DFT results

With r²SCAN, we obtain for the (0001) surface of hexagonal Gd2O3 (P-3m1) (11.5 Å film) an electron affinity of 1.83 eV. Experiment gives Gd2O3 (Ia-3) an electron affinity of 2.5 eV.
Calculations on a two-dimensional (2D) nanosheet of tetradymite-type Sb2SeTe2 (thickness of 3 layers) with PBE+D3(BJ) (remark: doubtful: the gap is so narrow that the bands may be inverted) yield a hole mass (harmonic mean over directions) of 1.600 m_e.